Relaxed structures from a DFT study of the ligand transfer F* + Hacac → acac* + HF, which hands acac to a top Hf atom (originally bonded to 5 F and 1 O) on amorphous HfO2 with 6.7 F per nm²

They can include metastable forms and reference structures, such as a clean host or a free molecule. Learned potentials proposed many of the starting structures, and made any amorphous part.

A slab (C5F8H14Hf28O57), relaxed in r2SCAN+rVV10 with the first 49 atoms held:
112
Lattice="11.0452 0 0 -0.3012 10.8186 0 0 0 30" pbc="T T F"
H 3.936 6.808 6
O 4.147 7.473 6.655
H 0.503 1.544 7.021
H 2.618 3.776 7.005
O 1.034 0.885 7.479
O 1.971 3.436 7.627
H 6.892 8.544 7.691
O 1.544 9.102 7.87
O 9.528 8.735 8.066
Hf 3.057 7.979 8.209
H 4.377 10.627 8.22
O 2.018 6.307 8.3
O 4.565 9.685 8.312
O 6.901 8.257 8.61
Hf -0.088 9.996 8.559
O 10.165 4.413 8.75
Hf 2.333 1.742 8.914
O 4.261 1.958 8.916
Hf 1.026 4.792 8.981
H 6.879 6.044 8.958
O 9.872 0.572 9.287
O 6.962 5.309 9.578
O 7.571 2.533 9.751
Hf 8.725 8.243 9.782
O 1.72 0.124 9.932
Hf 5.617 9.168 10.042
O 1.548 3.061 10.13
Hf 8.717 4.309 10.109
O 3.958 7.954 10.117
Hf 5.618 2.347 10.356
O 9.403 6.454 10.389
O 10.53 9.066 10.431
O 5.564 0.263 10.567
Hf 8.797 1.012 10.78
O 7.66 9.826 10.836
O 0.983 5.385 10.872
O 5.046 4.194 10.951
O 6.887 7.56 10.973
O 9.74 2.813 11.216
Hf 6.206 5.764 11.69
O 1.466 8.172 11.661
Hf 0.733 10.249 11.7
Hf -0.152 6.857 11.828
Hf 0.517 3.438 11.92
O 7.726 4.499 11.956
O 4.279 2.079 12.061
O 6.846 1.814 12.203
Hf 3.387 7.977 12.179
O 5.192 9.052 12.168
O 9.954 0.185 12.263
O 0.986 1.502 12.344
O 4.185 6.149 12.363
O 10.29 5.048 12.608
O 2.789 10.203 12.585
Hf 5.148 0.307 12.66
Hf 7.386 8.713 12.734
Hf 4.026 3.964 12.801
O 9.413 8.12 12.799
O 2.042 4.131 13.178
O 6.857 6.842 13.391
O 6.678 10.441 13.523
Hf 7.371 3.16 13.632
O 5.767 4.377 13.659
O 0.429 9.902 13.719
O 0.398 6.863 13.929
Hf 10.749 1.081 13.986
O -0.041 3.162 14.235
O 2.964 8.106 14.234
O 8.818 1.802 14.324
O 3.774 2.789 14.539
O 4.449 0.143 14.593
Hf 10.285 5.132 14.589
Hf 10.137 8.617 14.747
O 8.295 4.743 14.759
Hf 2.224 10.121 14.753
O 7.91 8.679 14.886
O 1.539 1.211 15.017
O 6.437 1.831 15.146
Hf 1.904 3.336 15.117
Hf 7.871 0.19 15.184
Hf 7.509 6.625 15.241
O 9.582 10.524 15.333
O 3.294 5.251 15.384
Hf 1.885 6.875 15.398
O 9.493 6.826 15.62
F 5.488 7.213 15.737
O 0.829 5.041 15.847
Hf 4.58 1.659 15.947
O 0.943 8.63 15.867
F 3.249 0.005 16.626
F 5.214 3.691 16.653
Hf 4.629 5.62 16.757
F 2.832 2.721 16.876
F 6.784 5.684 16.949
F 6.889 10.616 16.967
F 3.161 7.15 17.058
O 5.23 1.455 18.002
H 4.887 9.588 18.039
H 6.147 2.848 18.417
F 4.28 5.376 18.616
H 3.498 10.189 18.907
C 5.491 0.645 18.953
C 4.586 10.106 18.951
O 6.792 3.197 19.083
H 4.888 9.528 19.821
C 6.344 1.057 19.996
C 6.965 2.29 20.01
H 8.867 2.966 20.636
H 6.555 0.368 20.799
C 7.902 2.712 21.08
H 7.522 3.619 21.554
H 8.036 1.935 21.827
